Calculations on Cd2SnSe2Te (Imm2) with PBEsol yield an electronic density of states near the Fermi level (within about 0.2 eV) of 0.224 states/eV per atom. With WC, we obtain for Fe2CoNi (P4/mmm) an electronic density of states near the Fermi level (within about 0.2 eV) of 1.176 states/eV per atom, a mean Fermi velocity ⟨vF⟩ of 2.393 10⁵ m/s, a spin polarisation near the Fermi level of -74.87 % and a maximum atom-resolved spin moment of 2.655 Bohr magnetons. Calculations on Cd (Fm-3m) with r2SCAN yield an electronic density of states near the Fermi level (within about 0.2 eV) of 0.344 states/eV per atom. Calculations on VReS3Te (P3m1) with PBE+D3(BJ) yield an electronic density of states near the Fermi level (within about 0.2 eV) of 0.705 states/eV per atom, a spin polarisation near the Fermi level of -28.25 % and a maximum atom-resolved spin moment of 0.601 Bohr magnetons. With PBEsol, we obtain for LaRu3Si2 (P6/mmm) ((0001) in-plane biaxial strain of +3%) an electronic density of states near the Fermi level (within about 0.2 eV) of 0.711 states/eV per atom. Calculations on HfTi2VSi4 (Pmmm) with optB86b-vdW yield an electronic density of states near the Fermi level (within about 0.2 eV) of 0.594 states/eV per atom. With WC, we obtain for ThFe2 (Fd-3m) (non-spin-polarized) an electronic density of states near the Fermi level (within about 0.2 eV) of 1.871 states/eV per atom. Calculations on Cu (Fm-3m) with r2SCAN yield an electronic density of states near the Fermi level (within about 0.2 eV) of 0.283 states/eV per atom, a mean Fermi velocity ⟨vF⟩ of 11.53 10⁵ m/s, a Voigt–Reuss–Hill shear modulus of 57.07 GPa, a VRH Young's modulus of 153.1 GPa, a single-crystal elastic constant C11 of 198.2 GPa and a single-crystal elastic constant C12 of 142.0 GPa. In the lab, it shows a shear modulus of 45.5 GPa (polycrystal, 291 K, worked, oscillation method), a Young's modulus of 117 GPa (bulk material), a C11 of 171 GPa (single crystal, 298 K) and a C12 of 123 GPa (fcc, single crystal, 298 K).